First-principles data

* rock-salt SrO [Fm-3m], at 8 GPa: r2SCAN meta-GGA (remark: doubtful) orientationally averaged effective hole mass (harmonic average) 0.846 m₀
* GeSiC [P3m1], -2% uniaxial strain along [0001]: r2SCAN meta-GGA unit cell dimension a 3.370 Å, c-axis lattice parameter 8.500 Å, crystallographic density D_x 4.478 g/cm^3, nearest-neighbor distance averaged over all atoms 1.959 Å, min. Ge–1NN distance 1.961 Å, longest Ge bond length in the first coordination shell 2.046 Å
* iridium indium sulfide (IrInS) [Pmn2₁]: DFT (PBEsol) (remark: doubtful) average high-frequency dielectric constant 23.97, static refractive index n(0) averaged over directions 4.896
* intermetallic Ni₃In₂Sn [R32]: DFT (PBEsol) bulk modulus B 116 GPa